{"compound": "O/Co(0001) system at an applied strain of -4.5%", "method": "RPA (GPAW)", "O adsorption energy at 1/4 ML coverage [eV]": -2.73, "adsorption energy of oxygen on increasing the coverage from 1/4 to 1/2 ML [eV]": -0.69}
{"compound": "O/Al/Ag/Al(111) at +2% strain", "method": "r²SCAN (VASP, free layers: 2, k points: 18, layers: 4)", "O adsorption energy at 1/4 ML coverage [eV]": -4.61, "adsorption energy of oxygen on increasing the coverage from 1/4 to 1/2 ML [eV]": -4.97}
{"compound": "oxygen on a monolayer of Pd on Pt(111)", "method": "RPA (VASP, free layers: 2, layers: 4)", "O adsorption energy at 1/4 ML coverage [eV]": -1.29, "adsorption energy of oxygen on increasing the coverage from 1/4 to 1/2 ML [eV]": -0.71}
{"compound": "O/Re(0001) system at an applied strain of +1%", "method": "the mean of r²SCAN and BEEF-vdW", "O adsorption energy at 1/4 ML coverage [eV]": -3.63, "ΔE_swap of the top two layers with O adsorbed [eV/atom]": 0.00}
{"compound": "oxygen on a monolayer of Nb on Rh on Nb(110) at -2% strain", "method": "r²SCAN (VASP, free layers: 2, k points: 12, layers: 4)", "O adsorption energy at 1/4 ML coverage [eV]": -5.25, "adsorption energy of oxygen on increasing the coverage from 1/4 to 1/2 ML [eV]": -4.81}
{"compound": "O adsorbed on monolayer Pd on Rh(111) under +3% strain", "method": "the mean of r²SCAN and BEEF-vdW", "O adsorption energy at 1/4 ML coverage [eV]": -1.08, "ΔE_swap of the top two layers with O adsorbed [eV/atom]": -0.10}
{"compound": "O/Co/Ni/Co(0001) at +2% strain", "method": "RPA (GPAW, k points: 12)", "O adsorption energy at 1/4 ML coverage [eV]": -2.39, "adsorption energy of oxygen on increasing the coverage from 1/4 to 1/2 ML [eV]": -1.49}
{"compound": "O/Cu(111) system at an applied strain of +2.7%", "method": "RPA (GPAW)", "O adsorption energy at 1/4 ML coverage [eV]": -1.61, "adsorption energy of oxygen on increasing the coverage from 1/4 to 1/2 ML [eV]": -0.22}
{"compound": "oxygen on a monolayer of Pt on Cu on Pt(111) at -1% strain", "method": "the mean of r²SCAN and BEEF-vdW", "O adsorption energy at 1/4 ML coverage [eV]": -0.68, "adsorption energy of oxygen on increasing the coverage from 1/4 to 1/2 ML [eV]": -0.1, "ΔE_swap of the top two layers with O adsorbed [eV/atom]": -0.14}
{"compound": "O/Sc(0001) system at an applied strain of -2%", "method": "PET-MAD (a learned potential)", "O adsorption energy at 1/4 ML coverage [eV]": -7.54, "adsorption energy of oxygen on increasing the coverage from 1/4 to 1/2 ML [eV]": -7.17, "differential O adsorption energy from 1/2 to 1 ML [eV]": -7.17, "perpendicular O–substrate stretch at θ = 1/4 ML [cm⁻¹]": 408}
{"compound": "O/Al(111) system at an applied strain of +7.5%", "method": "RPA (VASP, free layers: 2, k points: 12, layers: 4)", "O adsorption energy at 1/4 ML coverage [eV]": -4.54, "adsorption energy of oxygen on increasing the coverage from 1/4 to 1/2 ML [eV]": -5.12}
{"compound": "O on the Ag(111)-supported Pt monolayer with an interlayer of Au (slab strained by +2%)", "method": "the mean of r²SCAN and BEEF-vdW", "O adsorption energy at 1/4 ML coverage [eV]": -1.72, "perpendicular O–substrate stretch at θ = 1/4 ML [cm⁻¹]": 345, "ΔE_swap of the top two layers with O adsorbed [eV/atom]": 0.41}
{"compound": "O adsorbed on monolayer Mo on Ag/Au(111)", "method": "BEEF-vdW (Quantum ESPRESSO, free layers: 2, k points: 12, layers: 4)", "O adsorption energy at 1/4 ML coverage [eV]": -4.73}
{"compound": "oxygen on a monolayer of Rh on Rh on Os(0001)", "method": "r²SCAN (our DFT code, free layers: 2, k points: 12, layers: 4)", "O adsorption energy at 1/4 ML coverage [eV]": -2.42, "adsorption energy of oxygen on increasing the coverage from 1/4 to 1/2 ML [eV]": -1.73}
{"compound": "oxygen on Ag(111) at +5% strain", "method": "BEEF-vdW (VASP, free layers: 3, k points: 16, layers: 7)", "O adsorption energy at 1/4 ML coverage [eV]": -0.68, "adsorption energy of oxygen on increasing the coverage from 1/4 to 1/2 ML [eV]": 0.4}
{"compound": "oxygen on Ru_ML/Re(0001)", "method": "r²SCAN (VASP, free layers: 2, k points: 12, layers: 4)", "O adsorption energy at 1/4 ML coverage [eV]": -3.14, "adsorbate-induced work function change at 1/4 ML [eV]": 0.52}
{"compound": "O adsorbed on monolayer Zn on Os(0001) under +5% strain", "method": "the mean of r²SCAN and BEEF-vdW", "O adsorption energy at 1/4 ML coverage [eV]": -2.27, "perpendicular O–substrate stretch at θ = 1/4 ML [cm⁻¹]": 360, "ΔE_swap of the top two layers with O adsorbed [eV/atom]": 1.1}
{"compound": "oxygen on Pd(111) at +1.5% strain", "method": "RPA (VASP, free layers: 3, k points: 12, layers: 6)", "O adsorption energy at 1/4 ML coverage [eV]": -1.30, "adsorption energy of oxygen on increasing the coverage from 1/4 to 1/2 ML [eV]": -0.81}
{"compound": "chemisorbed oxygen on Ir/Pt(111) capped with one monolayer of Pt", "method": "PET-MAD (a learned potential, free layers: 5, layers: 8)", "O adsorption energy at 1/4 ML coverage [eV]": -2.15, "adsorption energy of oxygen on increasing the coverage from 1/4 to 1/2 ML [eV]": -1.51, "differential O adsorption energy from 1/2 to 1 ML [eV]": -0.41, "perpendicular O–substrate stretch at θ = 1/4 ML [cm⁻¹]": 461}
{"compound": "O on the Pt(111)-supported Re monolayer with an interlayer of Os (slab strained by +2%)", "method": "BEEF-vdW (VASP, free layers: 2, k points: 12, layers: 4)", "O adsorption energy at 1/4 ML coverage [eV]": -3.58, "adsorbate-induced work function change at 1/4 ML [eV]": -0.04}
{"compound": "O on the Ru(0001)-supported Rh monolayer with an interlayer of Os (slab strained by +3%)", "method": "BEEF-vdW (Quantum ESPRESSO)", "O adsorption energy at 1/4 ML coverage [eV]": -1.82, "adsorbate-induced work function change at 1/4 ML [eV]": 0.61}
{"compound": "O/Hf(0001) system at an applied strain of +1%", "method": "the mean of r²SCAN and BEEF-vdW", "O adsorption energy at 1/4 ML coverage [eV]": -6.26, "adsorption energy of oxygen on increasing the coverage from 1/4 to 1/2 ML [eV]": -6.09, "differential O adsorption energy from 1/2 to 1 ML [eV]": -5.36, "adsorbate-induced work function change at 1/4 ML [eV]": -0.29, "perpendicular O–substrate stretch at θ = 1/4 ML [cm⁻¹]": 439, "ΔE_swap of the top two layers with O adsorbed [eV/atom]": 0.00}
{"compound": "O/Os(0001) system at an applied strain of -2%", "method": "the mean of r²SCAN and BEEF-vdW", "O adsorption energy at 1/4 ML coverage [eV]": -2.40, "adsorption energy of oxygen on increasing the coverage from 1/4 to 1/2 ML [eV]": -1.99, "adsorbate-induced work function change at 1/4 ML [eV]": 0.05, "perpendicular O–substrate stretch at θ = 1/4 ML [cm⁻¹]": 527, "ΔE_swap of the top two layers with O adsorbed [eV/atom]": 0.00}
{"compound": "oxygen on Ru(0001) at +3% strain", "method": "BEEF-vdW (VASP, free layers: 2, k points: 12, layers: 4)", "O adsorption energy at 1/4 ML coverage [eV]": -2.88}
{"compound": "O on the Ni(111)-supported Co monolayer with an interlayer of Cu (slab strained by -2%)", "method": "HSE06 (our DFT code, free layers: 2, layers: 4)", "O adsorption energy at 1/4 ML coverage [eV]": -2.46, "adsorbate-induced work function change at 1/4 ML [eV]": 0.46}
{"compound": "oxygen on a monolayer of Re on Rh on Re(0001)", "method": "r²SCAN (VASP, free layers: 2, k points: 12, layers: 4)", "O adsorption energy at 1/4 ML coverage [eV]": -3.76}
{"compound": "oxygen on Zn_ML/Ru(0001)", "method": "PET-MAD (a learned potential)", "O adsorption energy at 1/4 ML coverage [eV]": -3.14, "adsorption energy of oxygen on increasing the coverage from 1/4 to 1/2 ML [eV]": -2.65, "differential O adsorption energy from 1/2 to 1 ML [eV]": -0.37, "perpendicular O–substrate stretch at θ = 1/4 ML [cm⁻¹]": 416}
{"compound": "O adsorbed on monolayer Pd on Ru(0001) under +3% strain", "method": "r²SCAN (VASP, four layers)", "O adsorption energy at 1/4 ML coverage [eV]": -0.98}
{"compound": "O adsorbed on monolayer Os on Au(111) under -3% strain", "method": "HSE06 (our DFT code)", "O adsorption energy at 1/4 ML coverage [eV]": -3.83, "adsorbate-induced work function change at 1/4 ML [eV]": -0.53}
{"compound": "O adsorbed on monolayer Re on Pd(111) under -3.1% strain", "method": "r²SCAN (VASP, free layers: 2, k points: 12, layers: 4, spin orbit: False)", "O adsorption energy at 1/4 ML coverage [eV]": -3.42, "perpendicular O–substrate stretch at θ = 1/4 ML [cm⁻¹]": 560}
{"compound": "oxygen on a monolayer of Tc on Ir on Re(0001)", "method": "HSE06 (VASP, free layers: 2, layers: 4)", "O adsorption energy at 1/4 ML coverage [eV]": -4.05, "adsorbate-induced work function change at 1/4 ML [eV]": -0.07}
{"compound": "oxygen on Ir(111) at +4% strain", "method": "the mean of r²SCAN and BEEF-vdW", "O adsorption energy at 1/4 ML coverage [eV]": -1.99, "adsorption energy of oxygen on increasing the coverage from 1/4 to 1/2 ML [eV]": -1.44, "differential O adsorption energy from 1/2 to 1 ML [eV]": -0.92, "adsorbate-induced work function change at 1/4 ML [eV]": 0.01, "ΔE_swap of the top two layers with O adsorbed [eV/atom]": 0.00}